With ωB97M-V//ωB97X-D3(BJ), we obtain for the gas-phase ion-pair formation e⁻ + AlCl2(NHMe) → AlCl2⁻ + NHMe⁺ (rearranged) + e⁻ (remark: not checked against measurements) a 0 K thermochemical limit for the reaction of 7.83 eV.
Calculations on the gas-phase dissociative ionization e⁻ + Si(NMe2)2(OiPr) → Si(NMe2)2⁺ + OiPr + 2 e⁻ with r2SCAN-D4//ωB97X-D3(BJ) (remark: not checked against measurements) yield a 0 K thermochemical limit for the reaction of 10.27 eV.